* oxidative addition of the ClH2Si–Cl bond to AlCl: CCSD(T) at the basis limit activation barrier for insertion 77.24 kJ mol⁻¹, ΔrE -120.88 kJ mol⁻¹
* CHF insertion into H3C-GeH3: OrbMol (a learned potential, on PBE0 structures) activation barrier for insertion 41.60 kJ mol⁻¹, ΔrE -329.14 kJ mol⁻¹, S–T splitting of the inserting fragment 65.71 kJ mol⁻¹
* GeH(NH2) insertion into H3C-SiH3: ωB97M-V (PySCF, def2-TZVPD, basis: jun-cc-pV(T+d)Z) activation barrier for insertion 148.34 kJ mol⁻¹, ΔrE -55.92 kJ mol⁻¹
* SiFCl insertion into H3C-SnH3: OrbMol (a learned potential, on PBE0 structures) activation barrier for insertion 72.46 kJ mol⁻¹, ΔrE -171.27 kJ mol⁻¹, S–T splitting of the inserting fragment 282.35 kJ mol⁻¹
* AlCl insertion into H3Si-SnH3: OrbMol (a learned potential, on PBE0 structures) activation barrier for insertion 97.43 kJ mol⁻¹, ΔrE -12.83 kJ mol⁻¹, S–T splitting of the inserting fragment 100.79 kJ mol⁻¹
* Ga(CH3) insertion into H3Si-SiH3: ωB97M-V (PySCF, def2-TZVPD) activation barrier for insertion 96.32 kJ mol⁻¹, ΔrE -84.67 kJ mol⁻¹, S–T splitting of the inserting fragment 223.85 kJ mol⁻¹